When P substituting for O (site 3 of 3) in MgSeO4 (Pnma) (1 in 32) is calculated with r2SCAN, the ΔE_sub is 5.16 eV. When phosphorus replacing selenium (P_Se) in Np₃Se₄ (I4̄3d, No. 220) (dopant: P, 12.5%) is calculated with MGGAC, the density of states N(E) averaged over approximately E_F ± 0.4 eV is 0.384 states/eV per atom, the spin polarization ratio near the Fermi energy is 44.95 %, the net spin magnetisation per cell is 24.88 μ_B and the largest single-site spin moment (m_max) is 3.992 μ_B. When vanadium replacing germanium in spinel Ni₂GeO₄ (1-in-4 replacement) is calculated with PBEsol+SOC, the net spin magnetisation per cell is 14.98 μ_B, the largest single-site spin moment (m_max) is 1.505 μ_B and the max. abs. orbital moment on a single atom is 0.141 μ_B. We ran AM05 on a neutral tellurium-on-cadmium antisite defect (Te_Cd) in CdHg₃Se₃Te (R3m, No. 160) (32-atom simulation cell, with respect to the elemental phases) (remark: doubtful: it includes the strain energy of another functional's geometry) and found that its defect formation enthalpy ΔH_f is 2.27 eV. When the (10-10) surface of Pb2CdSe3 (P-3m1) (10.9 Å film) is calculated with r2SCAN, the surface formation energy is 0.41 J/m2. When Pd₃AgTe (P2₁/m, No. 11) is calculated with HISS, the computed VBM–CBM gap is 0.00 eV. When the (10-10) surface of WCo (R-3m) (4.6 Å film) is calculated with PBEsol, the surface formation energy is 2.79 J/m2. We ran r2SCAN on YIr₂GaSi (P4/nmm, No. 129) and found that its a is 4.091 Å, its cell length c is 10.22 Å, its calculated density is 11.09 g/cm^3, its mean nearest-neighbor separation is 2.544 Å and its smallest interatomic separation is 2.341 Å. When a neutral arsenic-on-antimony antisite defect (As_Sb) (site 3 of 3) in Ga₆AlAs₄Sb₃ (P1, No. 1) (28-atom simulation cell, with respect to the elemental phases) is calculated with r2SCAN, the defect formation enthalpy ΔH_f is -0.43 eV. We ran PBEsol on cobalt replacing aluminum (Co_Al) in Pt₃Al (P4/mbm, No. 127) (1-in-8 replacement) and found that its density of states N(E) averaged over approximately E_F ± 0.4 eV is 0.678 states/eV per atom, its spin polarization ratio near the Fermi energy is -15.67 % and its largest single-site spin moment (m_max) is 2.223 μ_B. When ZnYInGeN₄ (C2, No. 5) is calculated with mBJ, the 589 nm reflectivity is 17.06 %, the index of refraction at 589 nm is 2.407, the 589 nm extinction coefficient is 0.000, the index of refraction at 193 nm is 2.529 and the 193 nm extinction coefficient is 1.594. We ran PBEsol on a neutral missing sodium atom (V_Na) in KNaAl₂Si₂ (P4mm, No. 99) (48 atoms per supercell) (remark: doubtful) and found that its net spin magnetisation per cell is 0.249 μ_B and its largest single-site spin moment (m_max) is 0.018 μ_B. We ran PET-MAD-S 1.6 (machine-learned potential) on a (001) slab of BiInS₃ (Pnma, No. 62) (19.5 Å thick film) and found that its surface formation energy is 0.15 J/m2. When a (100) slab of LaCuNiGe₂ (I4̄m2, No. 119) (6.3 Å thick film) is calculated with r2SCAN, the surface formation energy is 1.45 J/m2. When Sc₂AlIn₃N₆ (P31m, No. 157) is calculated with PET-MAD-S 1.6 (machine-learned potential), the transverse wave speed c_T in a polycrystalline solid is 3.322 km s⁻¹ and the Debye temperature from elastic constants is 457.4 K. When Ba substituting for La in LiLa2FeO6 (R-3) (1 in 8) is calculated with r2SCAN (remark: not the ground state), the net spin magnetisation per cell is 13 μ_B and the largest single-site spin moment (m_max) is 2.430 μ_B.